Simulation summary

Formula  Symmetry  Case  observed  Theory  Result
InFe6Ge  P4/mmm  applied [110]–[001] shear of +3%  -  PBEsol  D(E) averaged from about 0.2 eV below to about 0.2 eV above EF 0.544 states/eV per atom; spin polarisation near the Fermi level -62.35 %; largest atomic spin magnetic moment 2.401 μB; energy relative to the unstrained structure 4.244 meV atom⁻¹; τ 3.655 GPa
CuK5O2Te  P4/mmm  -  -  PBEsol  elastic tensor component C33 51.24 GPa; elastic tensor component C44 7.68 GPa; polycrystalline Poisson's ratio ν (Hill average) 0.301; longitudinal sound velocity vl (polycrystalline) 3.812 km s⁻¹; speed of sound (shear waves, polycrystal) 2.033 km s⁻¹; ΘD (elastic) 222.2 K
Mn2Pd3Ge  P-3m1  at 6 GPa  -  r2SCAN  average volume per atom 14.4 A^3/atom
HfCs2O3  Cmcm  -  -  r2SCAN  ΔE relative to P21/c -101.4 meV atom⁻¹
Mg3SrGe8O20  Pm  -  -  r2SCAN  electron effective mass 0.32 m0
ZrCaO3  P4/mbm  -  ZrCaO3 (Pnma): Young's modulus = 180 GPa (ceramic)  rigid-ion Morse (force field)  Hill shear modulus 99.04 GPa; Hill-averaged Young's modulus 250.7 GPa; elastic tensor component C11 259.3 GPa; elastic tensor component C12 157.7 GPa; elastic tensor component C13 74.66 GPa; elastic tensor component C33 491.1 GPa
ZnCuPdSr  R3m  fixed SrNiCuZn cell  -  r2SCAN  average distance from each atom to its closest neighbor 2.608 Å; average Pd-site bond length (6 nearest neighbors) 2.541 Å
Pd2Nb  Immm  -  -  LDA  D(E) averaged from about 0.2 eV below to about 0.2 eV above EF 0.627 states/eV per atom; average band velocity magnitude at EF 5.405 10⁵ m/s
CuH  P63mc  -  -  LDA  mh* (harmonic average over directions) 0.440 m0
Pd4MnSc5  P4/mmm  -  -  MS0  formation energy from the elements -0.79 eV/atom
Pd2GdSi2  I4/mmm  under uniaxial strain of -4.5% in the [001] direction  -  HSE06  calculated band gap 0.00 eV
L12 Co3Nb  -  under uniaxial strain of -1.6% in the [001] direction  -  PET-MAD-S 1.6 (machine-learned potential)  average volume per atom 11.6 A^3/atom